DFT results

formula & symmetry & case & theory & remark & result & experimental value \\
\hline
Ta3VO8 & P2/m & +1% biaxial strain in the (001) plane & DFT-r2SCAN & - & density of states within about 0.4 eV of the Fermi level 0.345 states/eV per atom; spin polarisation near the Fermi level 46.20 %; largest spin moment on one atom 2.335 μB & - \\
rhombohedral Zn$_{4}$MgS$_{4}$Se & R3m & uniaxial strain ∥ [1$\bar{1}$00]: +1.5% & DFT (LDA) & - & mean transverse strain -0.460 % & - \\
Na2Ge2Se5 & Cmcm & -2.4% uniaxial strain along [010] & DFT-PBEsol & - & longest distance from Se to its first shell of neighbours 2.394 Å; mean transverse strain 0.760 % & - \\
MoReO$_{6}$ & - & 2D sheet, cell parameters taken from WMoO$_{6}$ & DFT (LDA) & - & mean distance to the nearest neighbour 1.796 Å; height between the outermost atoms 6.193 Å; mean distance from the Re site to its 5 nearest neighbours 1.855 Å & - \\
orthorhombic Ga$_{4}$N$_{3}$As & Pmm2 & shear strain of +1.5% between the [010] and [100] directions & DFT-r2SCAN & - & calculated band gap 0.0 eV & - \\
TaNbO5 & Pmn21 & - & SevenNet-0 (machine-learned potential) & - & volume 14 Å³/atom & - \\
WMo3C4 & P63/mmc & +2.4% biaxial strain in the (0001) plane & DFT-r2SCAN & - & lattice constant a 5.973 Å; lattice constant c 5.632 Å; density 9.919 g/cm³; mean distance to the nearest neighbour 2.222 Å; shortest distance from W to its first shell of neighbours 2.217 Å; longest distance from W to its first shell of neighbours 2.217 Å & - \\
orthorhombic WVO$_{5}$ & Amm2 & - & DFT-PBEsol & - & density of states within about 0.2 eV of the Fermi level 0.373 states/eV per atom; spin polarisation near the Fermi level 65.90 %; largest spin moment on one atom 0.696 μB & - \\
trigonal Cd$_{4}$S$_{3}$Te & P3m1 & (0001) in-plane biaxial strain of -1.2% & PET-MAD-S 1.6 (machine-learned potential) & without LO-TO splitting & highest zone-center phonon frequency 296 cm-1 & - \\
monoclinic potassium hexabromostannate & P2$_{1}$/c & (001) in-plane biaxial strain of -1.5% & DFT-r2SCAN & doubtful & hole mass (harmonic mean over directions) 3.371 m_e & - \\
hcp Ir & P63/mmc & - & DFT-PBE & - & elastic Debye temperature 351.3 K & Ir (A1, Fm-3m): Debye temperature = 425 K \\
hexagonal Co$_{4}$Fe$_{3}$Y$_{2}$C$_{3}$ & P6/mmm & - & DFT-PBE & - & formation energy -0.1 eV/atom & - \\